Formula, Space group, Case, Functional, Remark, Result
TaVO4, Cmmm, "Cl substituting for O (next to 1 Ta and 2 V), 12.5% Cl", hybrid DFT (HSE06), "doubtful: the cells may differ in a second way, such as a distortion that only some of them made, so their differences needn't come from the stated change", total magnetic moment per cell 1.001 Bohr magnetons; largest single-site spin moment (m_max) 0.474 Bohr magnetons
MoSi3C4, P3m1, "(11-20) surface, 7.7 Å film", rev-vdW-DF2, -, density of electronic states g(E) within roughly 0.2 eV on either side of the Fermi level 0.265 states/eV per atom
(110)-oriented FeCoPd₂ surface, "Pmmm, No. 47", 6.6 Å film, DFT-PBE, -, γ_surf 1.6 J m⁻²
ZrWTe8, P422, -, DFT-PBE, -, elastic stiffness c33 75.09 GPa; elastic stiffness c44 12.27 GPa
TiPt, -, "(100)-cut slab, about 9 Å thick", DFT-PBE, -, density of electronic states g(E) within roughly 0.2 eV on either side of the Fermi level 1.247 states/eV per atom
(110)-oriented NbRu₂Al surface, "P4/mmm, No. 123", 6.5 Å film, DFT-PBE, -, workfunction 4.6 eV
AlGa2N3, Imm2, "(100) surface, 7.9 Å film", PBE+D3(BJ), -, conduction band minimum below the vacuum level 3.8 eV
Ba₃TiNb₂O₉, "P3̄m1, No. 164", -, SevenNet-l3i5 (machine-learned potential), -, K0 154 GPa
In₂Ga₂AlSb₅, "Cm, No. 8", -, MACE-MPA-0 (machine-learned potential), -, atomic volume 32 Å³/atom
(0001)-oriented D019 WCo₃ surface, -, 8.1 Å film, DFT-PBE, -, density of electronic states g(E) within roughly 0.2 eV on either side of the Fermi level 0.950 states/eV per atom; spin polarization near the Fermi level -48.67 %; largest single-site spin moment (m_max) 0.624 Bohr magnetons
(010)-oriented TiVSi₄ surface, "Amm2, No. 38", 7.0 Å film, BLYP, -, workfunction 3.9 eV
YAlO₃, "R32, No. 155", "Zn incorporated on the Al sublattice, 1 in 8", PBE+U, -, total magnetic moment per cell 0.998 Bohr magnetons; largest single-site spin moment (m_max) 0.091 Bohr magnetons
(112̄0)-oriented Cs₂PtCl₃I₃ surface, "R3m, No. 160", 8.0 Å film, DFT-PBE, -, conduction band minimum below the vacuum level 4.6 eV
Ga₃P₂As, "Imm2, No. 44", -, revPBE, doubtful: it includes the strain energy of another functional's geometry, heat of formation -0.4 eV/atom
(112̄0)-oriented In₂NP surface, "P3m1, No. 156", 3.9 Å film, PW91, -, conduction band minimum below the vacuum level 3.7 eV
fcc Cu, -, "neutral C at an interstitial site, 27-atom cell, from the pure elements", DFT-PBE, doubtful: it includes the strain energy of another functional's geometry, ΔEf 3.3 eV
(112̄0)-oriented alpha-BeO surface, -, 5.4 Å film, SCAN, -, ionisation energy 7.7 eV
NiTe₂, -, "(101̄0)-cut slab, about 10 Å thick, with P for the outermost Te", DFT-PBE, -, workfunction 4.9 eV
ordered Sc₀.₈Al₀.₂N, "C2/m, No. 12", -, DFT (LDA), -, calculated density 4.435 g/cm^3; average nearest-neighbor distance 2.170 Å; average distance from Al to its 6 nearest neighbors 2.102 Å
Sn₃S₂Se₄, "Cm, No. 8", -, r²SCAN+D3(BJ), -, atomic volume 25 Å³/atom
BO₂N, "Pmm2, No. 25", "nanosheet, 2 layers", PBE+D3(BJ), -, cleavage energy Ecl 0.3 J m⁻²
PdNiIn3, P3m1, "(11-20) surface, 4.4 Å film", DFT (r2SCAN), doubtful: it includes the strain energy of another functional's geometry, γ_surf 0.9 J m⁻²
MoSiC₂, "P3m1, No. 156", -, DFT-PBEsol, -, heat of formation 0.3 eV/atom
SrI2, Pnma, -, HSEsol, -, computed largest gap near EF 4.645 eV; computed E_gap (HOMO-LUMO) 4.645 eV